{"compound": "MnRu3Co2", "space_group": "Amm2", "method": "PBEsol", "energy of formation [eV per atom]": 0.04}
{"compound": "orthorhombic HfSnTe4", "space_group": "Cmc2_1", "method": "r2SCAN+rVV10", "energy of formation [eV per atom]": -0.56}
{"compound": "orthorhombic Hf2Zr4MnSn2", "space_group": "Amm2", "method": "PBEsol", "energy of formation [eV per atom]": -0.38}
{"compound": "rhombohedral MgCd2Sn2Se5", "space_group": "R-3m", "system": "R-3m ordering, 20% unlike pairs", "method": "PBEsol", "energy of formation [eV per atom]": -0.61}
{"compound": "monoclinic Ni2Ru", "space_group": "P2/m", "method": "MACE-MPA-0 (machine-learned potential)", "energy of formation [eV per atom]": 0.13}
{"compound": "W4Nb5", "space_group": "P-3m1", "method": "HSE06", "energy of formation [eV per atom]": -0.04}
{"compound": "Ta2Co2AlBi", "space_group": "I-42d", "method": "vdW-DF2", "energy of formation [eV per atom]": -0.13}
{"compound": "Mn4Bi3", "space_group": "C2/m", "method": "HSE06", "remark": "doubtful: it includes the strain energy of another functional's geometry", "energy of formation [eV per atom]": 0.21}
{"compound": "monoclinic Co3RuNi4Si4", "space_group": "Cm", "method": "r2SCAN", "energy of formation [eV per atom]": -0.44}
{"compound": "tetragonal ScMnNS", "space_group": "P4/mmm", "method": "PBEsol", "energy of formation [eV per atom]": -1.01}
{"compound": "cubic NiSc2S4", "space_group": "Fd-3m", "method": "PET-OMat-S (machine-learned potential)", "remark": "not the ground state", "energy of formation [eV per atom]": -1.35}
{"compound": "monoclinic Ag4Pb", "space_group": "C2/m", "method": "optB86b-vdW", "remark": "doubtful: it includes the strain energy of another functional's geometry", "energy of formation [eV per atom]": 0.06}
{"compound": "orthorhombic MoRu4Al3", "space_group": "Cmmm", "system": "Cmmm ordering, 42% unlike pairs", "method": "PET-MAD-S 1.6 (machine-learned potential)", "energy of formation [eV per atom]": -0.59}
{"compound": "anti-B-sesquioxide-type Mg3N2", "method": "SevenNet-l3i5 (machine-learned potential)", "energy of formation [eV per atom]": -0.69, "experiment": "Mg3N2 (Ia-3): formation enthalpy -461.2 kJ/mol (298 K)"}
{"compound": "tetragonal Pb2HgSeTe2", "space_group": "I4/mmm", "method": "LDA", "energy of formation [eV per atom]": -0.24}
{"compound": "tetragonal Y2CoPtGa4Al8", "space_group": "I4/mmm", "method": "SevenNet-l3i5 (machine-learned potential)", "energy of formation [eV per atom]": -0.57}
{"compound": "LuC2", "space_group": "C2/m", "method": "r2SCAN", "energy of formation [eV per atom]": -0.44, "experiment": "LuC2 (I4/mmm): formation enthalpy -117 kJ/mol, or -0.404 eV/atom (298 K)"}
{"compound": "B2In3N4P", "space_group": "I-4m2", "method": "PET-OMAD-S (machine-learned potential)", "energy of formation [eV per atom]": 0.04}
{"compound": "orthorhombic Pt2NiAl3", "space_group": "Fmmm", "method": "LDA", "remark": "doubtful: it includes the strain energy of another functional's geometry", "energy of formation [eV per atom]": -0.60}
{"compound": "hexagonal In4SnC2Se", "space_group": "P-6m2", "method": "TM", "energy of formation [eV per atom]": 0.45}
{"compound": "monoclinic Ca6As3P", "space_group": "Cm", "method": "PET-OMAD-S (machine-learned potential)", "energy of formation [eV per atom]": -1.15}
{"compound": "orthorhombic LuScSi2", "space_group": "Amm2", "method": "LDA", "remark": "doubtful: it includes the strain energy of another functional's geometry", "energy of formation [eV per atom]": -0.88}
{"compound": "rhombohedral AsSbSeTe2", "space_group": "R3m", "method": "optB88-vdW", "remark": "doubtful: it includes the strain energy of another functional's geometry", "energy of formation [eV per atom]": -0.08}
{"compound": "KBiNb2O6", "space_group": "I-42m", "method": "SevenNet-l3i5 (machine-learned potential)", "energy of formation [eV per atom]": -2.04}